Calculated properties

1. trigonal RbCaScBr6 (#163): r2SCAN+rVV10 electron density of states mass 26 m_e, effective density of conduction states at 300 K 3.4e+21 per cm³, distance to the next conduction band 0.00 eV, hole mass 6.5 m_e, hole density of states mass 12 m_e, effective density of valence states at 300 K 9.9e+20 per cm³
2. tetragonal BaRuRhGe2 (#119): DFT-r2SCAN states at the Fermi level per eV per atom of its element (Ba 5d) 0.29, states at the Fermi level per eV per atom of its element (Ru 4d) 0.64, states at the Fermi level per eV per atom of its element (Rh 4d) 0.27, states at the Fermi level per eV per atom of its element (Ge 4s) 0.042, states at the Fermi level per eV per atom of its element (Ge 4p) 0.23